* sodium lithium cobalt oxide NaLi2Co3O6 (C2/m): PBE energy of mixing ΔE_mix (reference states: LiCoO2 and NaCoO2, both in space group R-3m) 20.81 meV per atom